Computed values

Formula	System	Method	Remark	ΔE per added molecule (1.90 → 2.53 molecules/nm², ΔE < 0 favorable) [eV]
adsorbate-free monoclinic HfO2(001) surface	ordered monolayer of the phosphonic acid C10H6F17O3P (R-PO(OH)2 → RPO3H* + H*, R = 1H,1H,2H,2H-perfluorodecyl, H* on a surface anion)	rev-vdW-DF2	not checked against measurements; a small difference, which magnifies errors; at one density or more, protons moved, so the layer isn't quite the equation's product; at one density or more, includes a rearrangement of the surface; at one density or more, the reference surface relaxed to a lower form	-3.5